First-principles data

Crystal; Space group; Theory; c_V(298 K) [J/g·K]
FeTi2O2(PO4)2; P2_1/c, #14; r2SCAN+U; 0.668
BaSr3Bi2O; I4mm, #107; r2SCAN+rVV10; 0.202
AgMgGaTe3; Cm; r2SCAN+rVV10; 0.245
Rb2CoSe2; Ibam, #72; r2SCAN+rVV10; 0.312
rutile FeF2; -; r2SCAN+U; 0.689
P2Te2O9; Cc, #9; r²SCAN; 0.475
Ca10(PO4)6S; P-3, #147; r²SCAN; 0.711
Ba2CoF6; P-1, #2; r2SCAN+U; 0.453
AuCN; P6mm, #183; r2SCAN+rVV10; 0.251
PbCdOCl2; P2_1/c, #14; r²SCAN; 0.283
CH3LiO3; Pna2_1, #33; r2SCAN+rVV10; 1.42
chalcopyrite MgSiN2; -; r²SCAN; 0.748
NaBeSb; P6_3/mmc, #194; r²SCAN; 0.428
AuF3; R-3c, #167; r²SCAN; 0.352
KBiSe2; R-3m; r2SCAN+rVV10; 0.240
wurtzite-stannite Cu2CdGeS4; Pmn21; r²SCAN; 0.412
MgCdSe2; Pmc2_1, #26; r2SCAN+rVV10; 0.318
Ga2SnTe; I-42d, #122; r2SCAN+rVV10; 0.248
Ge3F8; P21/c; r2SCAN+rVV10; 0.621
Tb2Te4O11; C2/c; r²SCAN; 0.333
MgSb2Te4; R-3m; r2SCAN+rVV10; 0.219
Sr3Be2O5; P2_1/c, #14; r²SCAN; 0.512
La2AgGaSe5; Cmc2_1, #36; r2SCAN+rVV10; 0.255
Sc4N2S3; C2/m, #12; r²SCAN; 0.609